DFT results

KLiMn₅Cu₂As₅ (space group P4/nmm) was studied in r2SCAN, where its ΔHf equals -0.5 eV/atom.
Cu2Ga2TaSe5 (space group P-1) was studied in r²SCAN+rVV10, where its ΔHf equals -0.6 eV/atom.